Computed values

[HSE06 with spin-orbit coupling] Ag3PbSI3 in R3m: offset of the smallest direct gap above the band gap from the HSE06 hybrid functional with spin-orbit interaction = 0.02 eV, valley splitting at the valence band maximum (HSE06) = 0.000 meV
[HSE06 with spin-orbit coupling] HgI₂ in Cmc2₁, #36: offset of the smallest direct gap above the band gap from the HSE06 hybrid functional with spin-orbit interaction = 0.20 eV, valley splitting at the valence band maximum (HSE06) = 0.000 meV